Fe3InCd2 (P4/mmm)
functional: SevenNet-l3i5 (machine-learned potential)
lowest optical-branch frequency at the BZ center (negative for an imaginary mode): 69.77 cm^-1

Al2PAs (R3m)
functional: LDA
lowest optical-branch frequency at the BZ center (negative for an imaginary mode): 86.48 cm^-1

NbCu4 (I4/m)
functional: PET-OMat-S (machine-learned potential)
lowest optical-branch frequency at the BZ center (negative for an imaginary mode): 121.6 cm^-1

C4H5N3Se (P-1), at 4.5 GPa
functional: r2SCAN+D3(BJ)
lowest optical-branch frequency at the BZ center (negative for an imaginary mode): 57.85 cm^-1

V2Mn4GeSi (P4/mmm)
functional: HSE12
lowest optical-branch frequency at the BZ center (negative for an imaginary mode): 74.16 cm^-1

LaZnGa (P63mc)
functional: PET-MAD-S 1.6 (machine-learned potential)
lowest optical-branch frequency at the BZ center (negative for an imaginary mode): 77.51 cm^-1

Ga2AlAs3 (Cmc21), Cmc21 order with 33% unlike pairs
functional: MACE-MPA-0 (machine-learned potential)
lowest optical-branch frequency at the BZ center (negative for an imaginary mode): 54.82 cm^-1

Ni4AgSn2Sb (I4/mmm)
functional: PET-OMat-S (machine-learned potential)
lowest optical-branch frequency at the BZ center (negative for an imaginary mode): -91.94 cm^-1

Sr2RhCdN (P4/mmm)
functional: WC
lowest optical-branch frequency at the BZ center (negative for an imaginary mode): 33.50 cm^-1

Ti5Ta (P-62m)
functional: HSE
lowest optical-branch frequency at the BZ center (negative for an imaginary mode): 80.06 cm^-1

MnGeO3 (R32)
functional: GGA-PBEsol
remark: not the ground state
lowest optical-branch frequency at the BZ center (negative for an imaginary mode): 97.98 cm^-1

Hf4MoS8Te2 (P3m1)
functional: r2SCAN+rVV10
lowest optical-branch frequency at the BZ center (negative for an imaginary mode): 13.23 cm^-1